Compound; System; Theory; Remark; Change in adsorption energy from the clean surface (positive if weaker) [eV]
(CH3)2NNH2 adsorbed on the (110) face of molybdenum with an existing adlayer of 2.3 acac/nm²; 1.75 nm² cell, acac: acetylacetonate; RPBE//rev-vdW-DF2; "the same calculation in rev-vdW-DF2 missed its lab check on clean surfaces; the layer has a lower arrangement that the search missed; the clean surface's cell may differ in width"; 1.23
CH3O on Ru(10-15) with 1.2 DMBD nm⁻² preadsorbed; 1.69 nm² cell, dmbd: 2,3-dimethylbutadiene; r²SCAN+rVV10//rev-vdW-DF2; "the same calculation in rev-vdW-DF2 missed its lab check on clean surfaces; the clean surface's cell may differ in width"; -0.03